crystal	symmetry	method	remark	density of states within about 0.2 eV of the Fermi energy [states/eV per atom]	spin polarization ratio near the Fermi energy [%]	largest atomic spin magnetic moment [Bohr magnetons]
Co$_{4}$CuY$_{5}$	P4/mmm	rev-vdW-DF2	doubtful	0.624	-5.83	0.768